First-principles data

Ru4Co, (0001) film, about 11 Å thick ({111} on the underlying cubic axes), with Fe for the outermost Ru by r²SCAN (remark: doubtful) => net magnetic moment μ 1.89 μB/atom